Computed values

InAl<sub>2</sub>Sb<sub>3</sub> in Imm2, No. 44 | DFT-r2SCAN (remark: without LO-TO splitting) | maximum zone-center phonon frequency (no LO-TO splitting): 311 cm⁻¹
CuBi<sub>2</sub>F<sub>8</sub> in C2/m, No. 12 | SevenNet-l3i5 (machine-learned potential) (remark: without LO-TO splitting) | maximum zone-center phonon frequency (no LO-TO splitting): 460 cm⁻¹